Computed values

Crystal & Symmetry & System & Functional & Remark & Result \\
\hline
cubic GaP & - & nearest-neighbor H$_\text{i}$–O$_\text{P}$ pair, charge +1, spin 1/2, about Cs symmetry, nucleus: H with 1 O at 0.99 Å, part of the defect, 2.19 Å from the atom with the most spin & r²SCAN on HSE06 geometries & this charge is never the stable one & ¹H Fermi contact coupling -12.1 MHz; axial component b of the ¹H hyperfine tensor (with A∥ = a + 2b) 24.0 MHz; ∫(ρ↑ − ρ↓) dV over the atom's Voronoi cell 0.235 electrons \\
tetragonal GeO$_{2}$ & - & nearest-neighbor H$_\text{i}$–As$_\text{Ge}$ pair, charge +1, spin 1/2, about C1 symmetry, nucleus: H with 1 O at 0.99 Å, part of the defect, 2.52 Å from the atom with the most spin & HSE06 & this charge is never the stable one & ¹H Fermi contact coupling -7.26 MHz; axial component b of the ¹H hyperfine tensor (with A∥ = a + 2b) 5.18 MHz; ∫(ρ↑ − ρ↓) dV over the atom's Voronoi cell 0.002 electrons; integrated s spin density inside the atomic PAW sphere -0.002 electrons; p-projected spin magnetization within the atom's PAW sphere 0.001 electrons \\
wurtzite AlN & - & nearest-neighbor H$_\text{i}$–Li$_\text{Al}$ pair, charge 0, spin 1/2, about Cs symmetry, nucleus: H with 1 N at 1.01 Å and 1 Li at 1.83 Å, part of the defect, 2.77 Å from the atom with the most spin & DD-PBE0 on HSE06 geometries & - & ¹H Fermi contact coupling 0.96 MHz; axial component b of the ¹H hyperfine tensor (with A∥ = a + 2b) 3.54 MHz; ∫(ρ↑ − ρ↓) dV over the atom's Voronoi cell 0.004 electrons \\
monoclinic HfO2 & P21/c & Nb on Hf's site next to interstitial H, charge +1, spin 1/2, about C1 symmetry, nucleus: H with 1 O at 0.98 Å and 1 Nb at 2.33 Å, part of the defect, 2.33 Å from the atom with the most spin & DD-PBE0 on HSE06 geometries & - & ¹H Fermi contact coupling 16.3 MHz; axial component b of the ¹H hyperfine tensor (with A∥ = a + 2b) 5.45 MHz; ∫(ρ↑ − ρ↓) dV over the atom's Voronoi cell 0.017 electrons \\